Simulation summary

Boltzmann equation in the hybrid HSE06, with Ge's mass set to 28.1 gives orthorhombic zinc germanium dinitride (temperature: 300, mass of: Ge, mass: 28.1) a mean lattice thermal conductivity at 300 K by the Boltzmann equation in HSE06, with one element's mass changed of 52.19 W/(m K), a lattice thermal conductivity in its best direction at 300 K by the Boltzmann equation in HSE06, with one element's mass changed of 56.14 W/(m K), a lattice thermal conductivity in its worst direction at 300 K by the Boltzmann equation in HSE06, with one element's mass changed of 50.00 W/(m K), a ratio of the best direction's lattice thermal conductivity to the worst's at 300 K by the Boltzmann equation in HSE06, with one element's mass changed of 1.12, a mean lattice thermal conductivity with one isotope of each element at 300 K by the Boltzmann equation in HSE06, with one element's mass changed of 54.38 W/(m K) and a mean width of the phonons, as a share of their frequency, at 300 K by the Boltzmann equation in HSE06, with one element's mass changed of 0.63 %.

HSE06+D3 predicts that monoclinic Bi2BaO4 [C2/m] (remark: with a line 83% as strong at 685 cm⁻¹) has a frequency of the strongest Raman line in HSE06 of 149 cm⁻¹.

the Bethe-Salpeter equation (on r2SCAN's bands) predicts that hexagonal GaScO3 [P6_3cm] (gap: HSE06) has a binding energy of the lowest singlet exciton by the Bethe-Salpeter equation of 0.296 eV, a height of the first bright exciton above the lowest singlet of 97 meV, a separation of the lowest singlet from the first that isn't dark of 97 meV, a total oscillator strength of the first bright exciton of 1.33 per nm³, a best-polarised oscillator strength of the first bright exciton of 1.3 per nm³ and a height of the lowest singlet exciton above the lowest triplet of 44.2 meV.

Boltzmann equation in the hybrid HSE06, with Sc's mass set to 175 gives trigonal scandium oxysulphide (Sc2O2S) [P-3m1] (temperature: 300, mass of: Sc, mass: 175.0) a share of the lattice thermal conductivity that is tunnelling between modes at 300 K by the Boltzmann equation in HSE06, with one element's mass changed of 1.00 %, a share of the heat-carrying phonons' scattering that is by four-phonon collisions at 300 K by the Boltzmann equation in HSE06, with one element's mass changed of 5.0 %, a free path beyond which half of the heat is carried at 300 K by the Boltzmann equation in HSE06, with one element's mass changed of 32.6 nm, a lattice thermal conductivity along a at 300 K by the Boltzmann equation in HSE06, with one element's mass changed of 11.85 W/(m K), a lattice thermal conductivity along b at 300 K by the Boltzmann equation in HSE06, with one element's mass changed of 11.85 W/(m K) and a lattice thermal conductivity along c at 300 K by the Boltzmann equation in HSE06, with one element's mass changed of 7.48 W/(m K).

r2SCAN+U gives CrNaSi2O6 pyroxene a formation energy of -2.83 eV per atom.

r2SCAN+rVV10 predicts that orthorhombic Sn7Ti3O20 [Cmmm] has a theoretical band gap of 2.40 eV.

r2SCAN predicts that monoclinic ZrY2O5 [C2/m] (temperature: 300) has a lattice thermal conductivity along c at 300 K by the Boltzmann equation in r2SCAN of 2.79 W/(m K).

r2SCAN, from the optical spectrum predicts that trigonal Ba4Te2I3 [P-3m1] has a plasma energy of the free electrons of 1.92 eV.